[TASK] Al3≡N• dangling bond near the Al2O3/Al0.25Ga0.75N(0001) interface, at a depth of 1.3 Å in Al0.25Ga0.75N, measured from interface 2 between its N face (000-1) and Al2O3 (remark: one site in one model; the same calculation in HSE06 failed its lab check on Si and SiC): effective Hubbard correlation energy U of the defect at charge 0 = 0.85 eV
[PBE0-D3(BJ)/SMD//B3LYP-D4] aqueous-phase oxidation of SiH2(OH)-Ge(GeH3)3 (a model cluster for SiGe) with H2O2 at the Si-Ge bond, stepwise oxidative pathway, 1 M etchant, 3 added explicit waters (remark: this method missed its lab check; the change with temperature is unreliable; ωB97M-V's barriers for Ge and SiGe are far above those from measured etch rates): per-bond log10 TST rate (rate in s⁻¹) for 1 M etchant at T = 80 °C = -0.2
[ωB97M-V/SMD//B3LYP-D4] intermediate in the aqueous cleavage of the Mo-O bond of MoO2(OH)-OMoO2OH (a cluster model of MoO3) by NH2OH (by its O), 3 further explicit waters, etchant at 1 mol/L, a path on which the metal first binds the new group; at this point: with the bond whole and a new group other than water on the metal: Wiberg bond index of the Mo–O bond to the leaving group = 0.79, central Mo atomic charge (IAO) = 1.92 e, net atomic charge of the leaving O from IAO population analysis = -0.82 e
[PBEsol at r2SCAN's lattice] ZB GaAs, interstitial O (O_i), q = 0, point group C1: d(O–As) at the defect (64-atom host supercell, 1 k-point) = 1.782 Å
[CCSD(T)//ωB97X-D3(BJ)] PH⁻ + CF3 channel of dissociative attachment to PH(CF3) in the gas phase (remark: not checked against measurements): 0 K thermochemical threshold energy = 1.85 eV
[harmonic transition-state theory on optB88-vdW//rev-vdW-DF2] H2_ads + F_ads → HF_ads + H_ads on silicon-terminated IrSi(011) (indexed with b < a < c) (remark: the same calculation in rev-vdW-DF2 missed its lab check on barriers): log10 k_fwd (s⁻¹ per site, unit coverages) at 200 °C = -6.1, log10 k_fwd (s⁻¹ per site, unit coverages) at 300 °C = -3.4, log10 k_fwd (s⁻¹ per site, unit coverages) at 400 °C = -1.5, log10 of the backward rate constant in site⁻¹ s⁻¹ at 300 °C and unit coverages = 8.5
[r2SCAN+rVV10] strontium-doped tetragonal ZrO2 (space group P42/nmc) with Sr on 3.12% of its cation sites and compensating vacancies on 1.56% of its O sites, on a (111) polar-phase template at -2% epitaxial strain, in its own energetically favored orientation, one Zr31SrO63 quasirandom configuration: density = 6.033 g/cc, ω_eff of the polar phonons = 219 1/cm
[RPBE//rev-vdW-DF2] reaction WCp2* + O* → W(cyclo[CCHCHCHCH])(Cp)* + OH* on W(110): Ea relative to separately adsorbed reactants = 1.75 eV